DFT results

model 3 of the (Si2O)≡Si• dangling bond near the Si(001)/SiO<sub>2</sub> interface, 0.7 Å into the Si from interface 2, total charge 0, reaction: Si-H + HF → Si-F + H2 | HISS (remark: one path at one site in one model; an end point may not be fully relaxed; not checked against measurements) | E<sub>TS</sub> − E<sub>IS</sub>: 1.44 eV
Ge dangling bond bonded to two Si atoms and one Ge atom near the interface between SiO<sub>2</sub> and fully relaxed Si<sub>0.5</sub>Ge<sub>0.5</sub>(001), 0.5 Å into the Si0.5Ge0.5 from interface 2, total charge 0, reaction: Ge• + HCl → Ge-Cl + H | HISS (remark: one path at one site in one model; a route with other bond changes is lower; the released atom ends up bonded, not free; not checked against measurements) | E<sub>TS</sub> − E<sub>IS</sub>: 0.82 eV | reverse reaction barrier: 1.44 eV
Si dangling bond (three C back bonds) near the interface of SiO<sub>2</sub> with the polar faces of 4H-SiC, 0.8 Å into the 4H-SiC from interface 1, the Si face, (0001), of 4H-SiC against SiO2, total charge 0, reaction: Si-H + H′2 → Si-H′ + HH′ | r2SCAN+rVV10 (remark: one path at one site in one model; an end point may not be fully relaxed; the reactants have a lower arrangement; the same calculation in HSE06 missed its lab check) | E<sub>TS</sub> − E<sub>IS</sub>: 2.62 eV